Calculated properties

La₃NpO₇ [P-1, No. 2] by r²SCAN → effective mass of holes in a direction inclined at 12° to [01−1] 11 m_e, effective mass of holes in a direction inclined at 12° to [111] 12 m_e, hole eff. mass (22° from bc-plane normal) 18 m_e
Sc₄Ni₂ZnGa [R-3m, No. 166] by r²SCAN → ρλ product along the least favorable axis 11.3 ×10⁻¹⁶ Ω m²
TiTaRh₂ [P4/mmm, No. 123] by r²SCAN → DOS(EF) 0.40 per eV per atom
Rb₂PaSi₃O₉ [P6₃/m, No. 176] by r²SCAN → E_form -3.06 eV per atom
Li3LaBi2S6 [C2/m] by r²SCAN → average QTAIM charge of Li 0.91 e, average QTAIM charge of La 1.91 e, average QTAIM charge of Bi 1.36 e, average QTAIM charge of S -1.23 e
Nb4Rh [Fmmm] by r²SCAN → n(Nb 4d) per atom summed over filled states 4.2, Nb 4d-band center vs. EF (occupied states) -1.84 eV, n(Rh 4d) per atom summed over filled states 8.2, Rh 4d-band center vs. EF (occupied states) -2.94 eV
MgFeP [Pnma, No. 62] by r²SCAN → second-order elastic constant C11 178 GPa, second-order elastic constant C12 45.9 GPa, second-order elastic constant C13 34.6 GPa, second-order elastic constant C22 173 GPa, second-order elastic constant C23 68.5 GPa, second-order elastic constant C33 180 GPa
ordered SeI₀.₅Br₀.₅ [C2/c, No. 15] by HSE06 → calculated smallest direct band-gap energy Eg,dir 1.15 eV, calculated band-gap energy (incl. SOC) 1.10 eV, calculated minimum direct band gap with spin-orbit coupling 1.13 eV
Tm₄N₂S₃ [C2/m, No. 12] by r²SCAN → minimum thulium–nitrogen bond distance d_min 2.11 Å, minimum thulium–sulfur bond distance d_min 2.67 Å
NbAu3Zn2 [P4/mmm] by r²SCAN → incompressibility 152 GPa
C₁₈H₁₀F₂N₂O₄ [P-1, No. 2] by r2SCAN+rVV10 → bulk/shear modulus ratio 2.63, speed of longitudinal sound waves 3.49 km s⁻¹, transverse acoustic velocity 1.75 km s⁻¹, average elastic wave velocity vm 1.97 km s⁻¹, Debye temperature (ΘD) 272 K, κ_min 0.84 W/m·K
NaAu2Ga4 [Pnma] by r²SCAN → bandwidth of hyperbolic dispersion 0.00 eV, mean interband ε″ (800–2500 nm) 60
Mo₂Pd₃Pt₄ [C2/m, No. 12] by r²SCAN → imaginary part of the dielectric constant due to interband transitions at 0.5 eV 64, imaginary part of the dielectric constant due to interband transitions at 0.75 eV 68, imaginary part of the dielectric constant due to interband transitions at 1 eV 66, imaginary part of the dielectric constant due to interband transitions at 1.25 eV 54, imaginary part of the dielectric constant due to interband transitions at 1.5 eV 46, imaginary part of the dielectric constant due to interband transitions at 2 eV 49
La₂Y₄Sn₃O₂ [I4/mmm, No. 139] by r²SCAN → DOS(EF) 0.44 per eV per atom
PbGe(PO4)2 [C2/c] by r²SCAN → electric field gradient (EFG) Vzz at phosphorus nuclei -2.45 ×10²¹ V/m², P quadrupolar asymmetry parameter ηQ 0.14
Na₂YNpSe₄ [P2/m, No. 10] by r2SCAN+rVV10 → conduction-band effective mass along b 0.26 m_e, effective mass mn* for electrons 4° away from [101] 0.59 m_e, effective mass mn* for electrons 4° away from [10−1] 1.6 m_e
Pd₅In₂Bi [I4/mmm, No. 139] by r²SCAN → average QTAIM charge of Pd -0.38 e, average QTAIM charge of In 0.70 e, average QTAIM charge of Bi 0.50 e
TlPu₂Cl₆ [C2/m, No. 12] by r2SCAN+U → minimum plutonium–chlorine bond distance d_min 2.80 Å, minimum thallium–chlorine bond distance d_min 3.23 Å
Tl₂MnSnCl₆ [R-3, No. 148] by r2SCAN+U+rVV10 → conduction-band effective mass parallel to the ab plane 0.94 m_e, effective electron mass in the c direction 0.56 m_e
Zr₂AuZn [P4/mmm, No. 123] by r²SCAN → ratio of absorption cross-section to particle volume for a small sphere suspended in water at wavelengths of 400 to 700 nm 21 μm²/μm³, ratio of absorption cross-section to particle volume for a small sphere suspended in water at wavelengths of 700 to 1350 nm 5.5 μm²/μm³
Ba2Pt5P [I4mm] by r²SCAN → plasma frequency 3.68 eV, Fermi velocity vF (rms) 7.83 ×10⁵ m/s, ρ0 × λ 29.4 ×10⁻¹⁶ Ω m², smallest intraband plasma frequency 1.12 eV, maximum plasma frequency 4.44 eV, resistivity–mean free path product along the best axis 20.4 ×10⁻¹⁶ Ω m²
Ba₂AuSi₃ [Fddd, No. 70] by r²SCAN → calculated E_gap 0.00 eV
Pd₃Pt₄Cu₂ [C2/m, No. 12] by r²SCAN → cell volume per atom 14.4 Å³ per atom
Na₂CaNpSe₄ [P2/m, No. 10] by r2SCAN+rVV10 → electron effective mass mn* (density of states) 4.3 m_e, effective density of states for electrons at room temperature 2.2e+20 cm⁻³, energy of the next same-spin conduction band above the lowest conduction band 0.00 eV, hole mass 1.5 m_e, mh* (DOS) 2.4 m_e, valence band effective density of states Nv at room temperature 9.5e+19 cm⁻³
InSnTe₃ [P-31m, No. 162] by r2SCAN+rVV10 → bulk/shear modulus ratio 2.24, speed of longitudinal sound waves 2.60 km s⁻¹, transverse acoustic velocity 1.38 km s⁻¹, average elastic wave velocity vm 1.54 km s⁻¹, Debye temperature (ΘD) 141 K, κ_min 0.28 W/m·K
MgRuZn₆ [C2/m, No. 12] by r²SCAN → spectral reflectance R(λ) at 450 nm 62 %, spectral reflectance R(λ) at 550 nm 56 %, spectral reflectance R(λ) at 633 nm 55 %, spectral reflectance R(λ) at 650 nm 55 %
NaW6CCl18 [P1] by r2SCAN+U+rVV10 → second-order elastic constant C24 -0.1 GPa, second-order elastic constant C25 -0.1 GPa, second-order elastic constant C26 0.1 GPa, second-order elastic constant C34 -0.1 GPa, second-order elastic constant C35 0.4 GPa, second-order elastic constant C36 0.0 GPa
LaCu3Zn2 [Cmmm] by r²SCAN → plasma frequency 4.74 eV, Fermi velocity vF (rms) 5.26 ×10⁵ m/s, ρ0 × λ 12.2 ×10⁻¹⁶ Ω m², smallest intraband plasma frequency 4.18 eV, maximum plasma frequency 5.63 eV, resistivity–mean free path product along the best axis 9.16 ×10⁻¹⁶ Ω m²
Y₂Rh₂Ir₃B₄ [Fmmm, No. 69], Mössbauer hyperfine parameters of 193Ir by r²SCAN → average Mössbauer isomer shift (IS) referenced to iridium metal 0.84 mm/s
Nb₂O₃ (niobium sesquioxide) [C2/c, No. 15] by HSE06 → calculated E_gap 0.00 eV
C₁₀H₁₀N₂O₄ [P2₁/c, No. 14] by r2SCAN+rVV10 → minimum carbon–hydrogen bond distance d_min 1.09 Å, minimum carbon–nitrogen bond distance d_min 1.16 Å, minimum carbon–oxygen bond distance d_min 1.21 Å, shortest C–C distance 1.36 Å
Y₃Pd₂Ga₉ [Immm, No. 71] by r²SCAN → cell volume per atom 18.0 Å³ per atom